monoclinic Ga<sub>3</sub>AsS<sub>3</sub> in Cm by r2SCAN -> maximum longitudinal piezoelectric stress coefficient 0.33 C m⁻², highest longitudinal piezoelectric charge constant d 5.1 pC/N, largest shear component of the piezoelectric strain tensor 11.0 pC/N, absolute hydrostatic piezoelectric constant d<sub>h</sub> 1.8 pC/N, largest longitudinal open-circuit electric field per unit uniaxial stress 51.6 mV m/N, largest squared thickness coupling factor 1.2 %
tetragonal Ba<sub>2</sub>Ag<sub>2</sub>SeSF<sub>2</sub> in P4mm by r2SCAN -> maximum longitudinal piezoelectric stress coefficient 0.08 C m⁻², highest longitudinal piezoelectric charge constant d 1.1 pC/N, largest shear component of the piezoelectric strain tensor 2.6 pC/N, absolute hydrostatic piezoelectric constant d<sub>h</sub> 0.4 pC/N, largest longitudinal open-circuit electric field per unit uniaxial stress 8.2 mV m/N, largest squared thickness coupling factor 0.1 %
orthorhombic BaAl<sub>4</sub>O<sub>7</sub> in Pmn2<sub>1</sub> by r2SCAN -> maximum longitudinal piezoelectric stress coefficient 1.80 C m⁻², highest longitudinal piezoelectric charge constant d 16.4 pC/N, largest shear component of the piezoelectric strain tensor 12.0 pC/N, absolute hydrostatic piezoelectric constant d<sub>h</sub> 18.0 pC/N, largest longitudinal open-circuit electric field per unit uniaxial stress 137 mV m/N, largest squared thickness coupling factor 24.9 %
tetragonal Ca<sub>4</sub>ZnO<sub>5</sub> in I4 by r2SCAN -> maximum longitudinal piezoelectric stress coefficient 1.26 C m⁻², highest longitudinal piezoelectric charge constant d 7.7 pC/N, largest shear component of the piezoelectric strain tensor 6.8 pC/N, absolute hydrostatic piezoelectric constant d<sub>h</sub> 4.8 pC/N, largest longitudinal open-circuit electric field per unit uniaxial stress 54.7 mV m/N, largest squared thickness coupling factor 6.1 %
cubic Cd<sub>8</sub>Te<sub>7</sub>Se in F-43m by r²SCAN+rVV10 and r²SCAN -> maximum longitudinal piezoelectric stress coefficient 0.12 C m⁻², highest longitudinal piezoelectric charge constant d 3.0 pC/N, largest shear component of the piezoelectric strain tensor 5.1 pC/N, absolute hydrostatic piezoelectric constant d<sub>h</sub> 0.0 pC/N, largest longitudinal open-circuit electric field per unit uniaxial stress 31.8 mV m/N, largest squared thickness coupling factor 0.2 %
orthorhombic CaGa<sub>4</sub>O<sub>7</sub> in Pmn2<sub>1</sub> by r2SCAN -> maximum longitudinal piezoelectric stress coefficient 1.11 C m⁻², largest longitudinal open-circuit electric field per unit uniaxial stress 320 mV m/N, peak electromechanical coupling k² of the shear thickness mode 61.0 %, maximum effective transverse piezoelectric coefficient e<sub>31</sub>,f 1.66 C m⁻²
LaTiSbO6 in P312 by r2SCAN -> maximum longitudinal piezoelectric stress coefficient 0.15 C m⁻², highest longitudinal piezoelectric charge constant d 0.2 pC/N, largest shear component of the piezoelectric strain tensor 4.9 pC/N, absolute hydrostatic piezoelectric constant d<sub>h</sub> 0.0 pC/N, largest longitudinal open-circuit electric field per unit uniaxial stress 0.8 mV m/N, largest squared thickness coupling factor 0.0 %
trigonal SrNiTeO<sub>6</sub> in P312 by r²SCAN+U -> maximum longitudinal piezoelectric stress coefficient 0.36 C m⁻², highest longitudinal piezoelectric charge constant d 3.1 pC/N, largest shear component of the piezoelectric strain tensor 7.0 pC/N, absolute hydrostatic piezoelectric constant d<sub>h</sub> 0.0 pC/N, largest longitudinal open-circuit electric field per unit uniaxial stress 30.5 mV m/N, largest squared thickness coupling factor 0.5 %
TiFeIrAl in F-43m by r2SCAN -> maximum longitudinal piezoelectric stress coefficient 0.81 C m⁻², highest longitudinal piezoelectric charge constant d 2.7 pC/N, largest shear component of the piezoelectric strain tensor 4.7 pC/N, absolute hydrostatic piezoelectric constant d<sub>h</sub> 0.0 pC/N, largest longitudinal open-circuit electric field per unit uniaxial stress 6.7 mV m/N, largest squared thickness coupling factor 0.4 %
gamma-In<sub>2</sub>Se<sub>3</sub> by r²SCAN+rVV10 and r²SCAN -> maximum longitudinal piezoelectric stress coefficient 0.23 C m⁻², highest longitudinal piezoelectric charge constant d 6.3 pC/N, largest shear component of the piezoelectric strain tensor 6.2 pC/N, absolute hydrostatic piezoelectric constant d<sub>h</sub> 4.5 pC/N, largest longitudinal open-circuit electric field per unit uniaxial stress 37.6 mV m/N, largest squared thickness coupling factor 0.8 %
defect chalcopyrite HgAl<sub>2</sub>Te<sub>4</sub> by r²SCAN+rVV10 and r²SCAN -> maximum longitudinal piezoelectric stress coefficient 0.21 C m⁻², highest longitudinal piezoelectric charge constant d 4.1 pC/N, largest shear component of the piezoelectric strain tensor 7.6 pC/N, absolute hydrostatic piezoelectric constant d<sub>h</sub> 0.0 pC/N, largest longitudinal open-circuit electric field per unit uniaxial stress 38.0 mV m/N, largest squared thickness coupling factor 0.6 %
orthorhombic Sr<sub>2</sub>ZnAsP in Cmc2<sub>1</sub> by r²SCAN+rVV10 and r²SCAN -> maximum longitudinal piezoelectric stress coefficient 0.96 C m⁻², highest longitudinal piezoelectric charge constant d 62.7 pC/N, largest shear component of the piezoelectric strain tensor 117 pC/N, absolute hydrostatic piezoelectric constant d<sub>h</sub> 7.8 pC/N, largest longitudinal open-circuit electric field per unit uniaxial stress 178 mV m/N, largest squared thickness coupling factor 8.0 %
triclinic Mg<sub>3</sub>Fe<sub>3</sub>(PO<sub>4</sub>)<sub>4</sub> in P1 by r²SCAN+U and HSE06 -> maximum longitudinal piezoelectric stress coefficient 0.04 C m⁻², highest longitudinal piezoelectric charge constant d 0.5 pC/N, largest shear component of the piezoelectric strain tensor 1.6 pC/N, absolute hydrostatic piezoelectric constant d<sub>h</sub> 0.3 pC/N, largest longitudinal open-circuit electric field per unit uniaxial stress 9.9 mV m/N, largest squared thickness coupling factor 0.0 %
SrCaNiWO6 in Pc by r²SCAN+U and HSE06 -> maximum longitudinal piezoelectric stress coefficient 0.37 C m⁻², highest longitudinal piezoelectric charge constant d 2.3 pC/N, largest shear component of the piezoelectric strain tensor 3.5 pC/N, absolute hydrostatic piezoelectric constant d<sub>h</sub> 0.4 pC/N, largest longitudinal open-circuit electric field per unit uniaxial stress 14.5 mV m/N, largest squared thickness coupling factor 0.3 %
trigonal YSiBO<sub>5</sub> in P3<sub>1</sub> by r2SCAN -> maximum longitudinal piezoelectric stress coefficient 0.33 C m⁻², highest longitudinal piezoelectric charge constant d 1.7 pC/N, largest shear component of the piezoelectric strain tensor 3.4 pC/N, absolute hydrostatic piezoelectric constant d<sub>h</sub> 1.4 pC/N, largest longitudinal open-circuit electric field per unit uniaxial stress 20.0 mV m/N, largest squared thickness coupling factor 0.4 %
CdZn4Se5 in P3m1 by r2SCAN -> maximum longitudinal piezoelectric stress coefficient 0.12 C m⁻², highest longitudinal piezoelectric charge constant d 2.4 pC/N, largest shear component of the piezoelectric strain tensor 4.3 pC/N, absolute hydrostatic piezoelectric constant d<sub>h</sub> 0.7 pC/N, largest longitudinal open-circuit electric field per unit uniaxial stress 28.5 mV m/N, largest squared thickness coupling factor 0.2 %
tetragonal CoGa<sub>2</sub>Se<sub>4</sub> in I-4 by r²SCAN and PBEsol+U -> maximum longitudinal piezoelectric stress coefficient 0.10 C m⁻², highest longitudinal piezoelectric charge constant d 1.5 pC/N, largest shear component of the piezoelectric strain tensor 2.9 pC/N, absolute hydrostatic piezoelectric constant d<sub>h</sub> 0.0 pC/N, largest longitudinal open-circuit electric field per unit uniaxial stress 15.3 mV m/N, largest squared thickness coupling factor 0.1 %
tetragonal Be<sub>2</sub>SeS in P-4m2 by r2SCAN -> maximum longitudinal piezoelectric stress coefficient 0.30 C m⁻², highest longitudinal piezoelectric charge constant d 1.9 pC/N, largest shear component of the piezoelectric strain tensor 3.3 pC/N, absolute hydrostatic piezoelectric constant d<sub>h</sub> 0.0 pC/N, largest longitudinal open-circuit electric field per unit uniaxial stress 29.2 mV m/N, largest squared thickness coupling factor 0.7 %
tetragonal Y<sub>5</sub>AgS<sub>8</sub> in I-4 by r2SCAN -> maximum longitudinal piezoelectric stress coefficient 0.54 C m⁻², highest longitudinal piezoelectric charge constant d 20.3 pC/N, absolute hydrostatic piezoelectric constant d<sub>h</sub> 0.0 pC/N, largest longitudinal open-circuit electric field per unit uniaxial stress 88.4 mV m/N, largest squared thickness coupling factor 1.3 %, peak electromechanical coupling k² of the shear thickness mode 5.2 %
orthorhombic SrGe<sub>6</sub>N<sub>8</sub> in Imm2 by r2SCAN -> maximum longitudinal piezoelectric stress coefficient 1.89 C m⁻², highest longitudinal piezoelectric charge constant d 10.1 pC/N, largest shear component of the piezoelectric strain tensor 17.9 pC/N, absolute hydrostatic piezoelectric constant d<sub>h</sub> 7.5 pC/N, largest longitudinal open-circuit electric field per unit uniaxial stress 55.3 mV m/N, largest squared thickness coupling factor 9.0 %
monoclinic Cu<sub>2</sub>C<sub>5</sub>NH<sub>4</sub>SBr in Pc by r2SCAN -> maximum longitudinal piezoelectric stress coefficient 0.12 C m⁻², highest longitudinal piezoelectric charge constant d 3.8 pC/N, largest shear component of the piezoelectric strain tensor 7.6 pC/N, absolute hydrostatic piezoelectric constant d<sub>h</sub> 0.6 pC/N, largest longitudinal open-circuit electric field per unit uniaxial stress 80.2 mV m/N, largest squared thickness coupling factor 0.6 %
Cu2CdSiTeS3 in Cm by r2SCAN -> maximum longitudinal piezoelectric stress coefficient 0.36 C m⁻², highest longitudinal piezoelectric charge constant d 5.3 pC/N, largest shear component of the piezoelectric strain tensor 7.9 pC/N, absolute hydrostatic piezoelectric constant d<sub>h</sub> 1.3 pC/N, largest longitudinal open-circuit electric field per unit uniaxial stress 57.5 mV m/N, largest squared thickness coupling factor 1.1 %
monoclinic Sr<sub>4</sub>V<sub>4</sub>O<sub>11</sub> in Pm by r²SCAN+U and HSE06 -> maximum longitudinal piezoelectric stress coefficient 1.37 C m⁻², highest longitudinal piezoelectric charge constant d 6.7 pC/N, largest shear component of the piezoelectric strain tensor 9.2 pC/N, absolute hydrostatic piezoelectric constant d<sub>h</sub> 3.8 pC/N, largest longitudinal open-circuit electric field per unit uniaxial stress 23.1 mV m/N, largest squared thickness coupling factor 2.6 %
trigonal AlSiCN in P3m1 by r2SCAN -> maximum longitudinal piezoelectric stress coefficient 1.01 C m⁻², highest longitudinal piezoelectric charge constant d 2.6 pC/N, largest shear component of the piezoelectric strain tensor 3.5 pC/N, absolute hydrostatic piezoelectric constant d<sub>h</sub> 0.5 pC/N, largest longitudinal open-circuit electric field per unit uniaxial stress 27.2 mV m/N, largest squared thickness coupling factor 2.4 %
orthorhombic La<sub>2</sub>Zr<sub>2</sub>O<sub>7</sub> in Cmc2<sub>1</sub> by r2SCAN -> maximum longitudinal piezoelectric stress coefficient 1.92 C m⁻², largest longitudinal open-circuit electric field per unit uniaxial stress 47.9 mV m/N, maximum effective transverse piezoelectric coefficient e<sub>31</sub>,f 3.99 C m⁻²
YAgTeSe in P21 by r²SCAN+rVV10 and r²SCAN -> maximum longitudinal piezoelectric stress coefficient 0.36 C m⁻², highest longitudinal piezoelectric charge constant d 5.0 pC/N, largest shear component of the piezoelectric strain tensor 13.0 pC/N, absolute hydrostatic piezoelectric constant d<sub>h</sub> 0.9 pC/N, largest longitudinal open-circuit electric field per unit uniaxial stress 30.3 mV m/N, largest squared thickness coupling factor 0.8 %
tetragonal Cu<sub>2</sub>BeSiTe<sub>4</sub> in I-42m by r²SCAN+rVV10 and r²SCAN -> maximum longitudinal piezoelectric stress coefficient 0.17 C m⁻², highest longitudinal piezoelectric charge constant d 2.0 pC/N, largest shear component of the piezoelectric strain tensor 3.8 pC/N, absolute hydrostatic piezoelectric constant d<sub>h</sub> 0.0 pC/N, largest longitudinal open-circuit electric field per unit uniaxial stress 18.8 mV m/N, largest squared thickness coupling factor 0.2 %
tetragonal Hf<sub>2</sub>Pt<sub>2</sub>GaSb in I-42d by r2SCAN -> maximum longitudinal piezoelectric stress coefficient 0.26 C m⁻², highest longitudinal piezoelectric charge constant d 1.6 pC/N, largest shear component of the piezoelectric strain tensor 3.0 pC/N, absolute hydrostatic piezoelectric constant d<sub>h</sub> 0.0 pC/N, largest longitudinal open-circuit electric field per unit uniaxial stress 9.5 mV m/N, largest squared thickness coupling factor 0.2 %
trigonal SrCoAsO<sub>6</sub> in P312 by r²SCAN+U and HSE06 -> maximum longitudinal piezoelectric stress coefficient 0.09 C m⁻², highest longitudinal piezoelectric charge constant d 0.6 pC/N, largest shear component of the piezoelectric strain tensor 1.2 pC/N, absolute hydrostatic piezoelectric constant d<sub>h</sub> 0.0 pC/N, largest longitudinal open-circuit electric field per unit uniaxial stress 4.0 mV m/N, largest squared thickness coupling factor 0.0 %
monoclinic CaFe<sub>2</sub>Si<sub>4</sub>O<sub>12</sub> in C2 by r²SCAN+U and HSE06 -> maximum longitudinal piezoelectric stress coefficient 0.72 C m⁻², highest longitudinal piezoelectric charge constant d 5.0 pC/N, largest shear component of the piezoelectric strain tensor 9.4 pC/N, absolute hydrostatic piezoelectric constant d<sub>h</sub> 2.2 pC/N, largest longitudinal open-circuit electric field per unit uniaxial stress 57.9 mV m/N, largest squared thickness coupling factor 3.1 %
cubic Cd<sub>4</sub>Te<sub>3</sub>Se in P-43m by r²SCAN+rVV10 and r²SCAN -> maximum longitudinal piezoelectric stress coefficient 0.13 C m⁻², highest longitudinal piezoelectric charge constant d 3.2 pC/N, largest shear component of the piezoelectric strain tensor 5.6 pC/N, absolute hydrostatic piezoelectric constant d<sub>h</sub> 0.0 pC/N, largest longitudinal open-circuit electric field per unit uniaxial stress 34.5 mV m/N, largest squared thickness coupling factor 0.2 %
monoclinic MgMn<sub>2</sub>Si<sub>4</sub>O<sub>12</sub> in C2 by r²SCAN+U and HSE06 -> maximum longitudinal piezoelectric stress coefficient 0.45 C m⁻², highest longitudinal piezoelectric charge constant d 2.2 pC/N, largest shear component of the piezoelectric strain tensor 3.9 pC/N, absolute hydrostatic piezoelectric constant d<sub>h</sub> 2.1 pC/N, largest longitudinal open-circuit electric field per unit uniaxial stress 32.2 mV m/N, largest squared thickness coupling factor 1.3 %